Calculated properties

With r²SCAN+U, we obtain for NdVO3 in P21/m, no. 11 (remark: 4f levels left out) a relative volume change on filling with lithium of 7.7 %, a V_avg for Li intercalation of -0.48 V, a ΔE vs. competing phases (Li-filled host) of 117 meV atom⁻¹, a moles of Li atoms taken up per mole of host formula units of 0.5 and an avg. E_bind per interstitial Li atom of -0.48 eV.

Calculations on fresnoite-type Rb2V3O8 with r²SCAN+U yield a relative volume change on filling with lithium of 0.5 %, a V_avg for Li intercalation of 1.64 V, a ΔE vs. competing phases (Li-filled host) of 98 meV atom⁻¹, a moles of Li atoms taken up per mole of host formula units of 2 and an avg. E_bind per interstitial Li atom of 1.64 eV.